DFT results

HfTi2MoC2N2 (C2, no. 5) was studied in PET-OMAD-S (machine-learned potential), where its energy of mixing from Ti3MoC2N2 and Hf3MoC2N2 in the Imm2 structure equals 22.78 meV/atom.